DFT results

polar orthorhombic ZrO2 (space group 29) with cation-site Tm at 12.5% and compensating O vacancies on 3.12% of the O sublattice (0 GPa, Zr28Tm4O62 quasirandom supercell, single configuration, single domain, 1-axis on the long axis, 3-axis on the polarization vector as defined from cubic fluorite) was studied in PBEsol (remark: not checked against measurements), where its e31 equals 0.36 C/m², its e32 equals -1.13 C/m², its e15 equals -0.01 C/m² and its e24 equals 1.05 C/m².
A Zn atom (bonded to 4 O; 3.62 Å from the defect) at interstitial H (charge +1; as a hydroxyl; nearest metals Ga at 2.4 Å, Zn at 2.6 Å, In at 2.6 Å, Ga at 3.1 Å and Ga at 3.5 Å) in amorphous In-Ga-Zn oxide (In:Ga:Zn = 1:1:4) was studied in r²SCAN (remark: not checked against measurements; a learned potential made the glass; without the cell's charged background, about 0.2 eV higher per unit of positive charge; with the core hole its sign may differ), where its initial-state contribution to the Zn 1s binding energy shift from the average over Zn atoms in the defect-free film equals 0.33 eV and its initial-state ΔBE(Zn 1s) vs. the same atom without the defect equals 0.03 eV.
CaTiO3 perovskite with 1 Ti on Ca sites and 1 calcium vacancy per 8 f.u. (lowest-energy configuration found, zero stress, space group Pmm2) was studied in PBEsol (remark: not checked against measurements), where its lowest zone-centre optical mode frequency (39-atom cell, LO–TO splitting neglected) equals 35 cm⁻¹ and its highest optical phonon frequency at q = 0 (39-atom cell, no non-analytical correction) equals 827 cm⁻¹.
gaseous RuF6 (name: ruthenium hexafluoride) was studied in B2GP-PLYP-D3(BJ)//ωB97X-D3(BJ) (remark: not checked against measurements; a ground state's spin is unsure; the ion may have a lower form), where its ionization energy (adiabatic) equals 13.81 eV.
the first transition state in the aqueous cleavage of the Si-C bond of Si(OH)3-CH3 (a cluster model of a low-k organosilicate) by HF2⁻ (3 further explicit waters, etchant at 1 mol/L, associative path; at this point: Si-F forms) was studied in ωB97M-V/SMD//B3LYP-D4, where its Wiberg bond order (WBO) of the silicon–carbon bond to the leaving group equals 0.79, its q_IAO(central Si) equals 1.81 e, its leaving C atom charge (IAO) equals -0.93 e and its Si-F WBO (bond being formed) equals 0.19.
thiophene adsorbed on α-quartz SiO2(0001) with 9.7 geminal silanols per nm² (adsorbed as the whole molecule, 0.70 per square nanometre) was studied in rev-vdW-DF2//r²SCAN+rVV10 (remark: the same calculation in r2SCAN+rVV10 missed its lab check), where its adsorption energy (negative if bound) equals -0.30 eV.
Within scalar-relativistic r²SCAN, the Ba + Hg system (two neutral atoms in free space) (lowest electronic state identified) is found to have a HOMO energy at 0.4 Å of -4.27 eV, a HOMO energy at 0.45 Å of -4.76 eV, a HOMO energy at 0.5 Å of -4.41 eV, a HOMO energy at 0.6 Å of -4.62 eV, a HOMO energy at 0.7 Å of -2.23 eV and a HOMO energy at 0.8 Å of -2.86 eV.
The reaction Hf(NMe2)4 → C8H23HfN4* + H* (by C-H scission; Hf(NMe2)4 = tetrakis(dimethylamido)hafnium) at a full inhibitor layer of methanesulfonic acid (bound by MeSO3H → CH3SO3* + ½ H2; 5.7 per nm²) on clean ruthenium (0001) surface (1.57 nm² slab cell, gas phase at 10 Pa) was studied in transition-state theory on r²SCAN+rVV10 (remark: not checked against measurements; a product has no bond to the surface, and might desorb; an inhibitor lifts off the surface, over an unknown barrier; includes a rearrangement of the surface; the inhibitors move aside, over an unknown barrier; with estimated vibrations), where its lg(k_rev/s⁻¹), T = 250 °C equals -1.5.